GaAlN2 (space group C2/m) / r²SCAN / closest interatomic contact involving gallium: 1.919 Å